compound & symmetry & method & calculated E$_{g}$ sampled on the k-grid (possibly larger than the full-zone gap, set to 0 when less than 0.1 eV) [eV] \\
\hline
manganese zinc oxide Mn$_{11}$ZnO$_{16}$ & C2 & r2SCAN & 0.96 \\
MgVGa2 & P-43m & PBE & 0.00 \\